Formula  Symmetry  Case  Method  Computed bandgap energy [eV]  experimental value
HfAgZn  #129  -  PBEsol  0.00  -
Ge7Si3  R3m  +2.4% biaxial strain in the (11-20) plane  HSE06  0.66  -
Pb3MgS4  Amm2  -  GW (G0W0@PBE)  1.21  -
YNiHgGe2  #119  -  LDA  0.00  -
Ta2NbSiC4  #156  -  HSE06  0.00  -
Si (silicon)  #12  -  LAK  0.69  Si (cubic, Fd-3m): band gap = 1.12 eV (298 K)
ZnY3N  #221  -  PBEsol  0.00  -
LaCoNiAs2  I-4m2  -2% uniaxial strain along [001]  PBEsol+DMFT  0.00  -
GaAlBN3  #44  -  rSCAN  3.56  -
IrNiCu  #107  under an applied pressure of 10 GPa  HSE06  0.00  -
Cd2Zn2S3Se  Cmm2  +2.4% uniaxial strain along [010]  r2SCAN0  3.13  -
wurtzite aluminum nitride  #186  sheared by +0.75% between the [0001] and [1-100] axes  PBE0  6.50  unstrained AlN (adamantine, P63mc): band gap = 6.2 eV (300 K)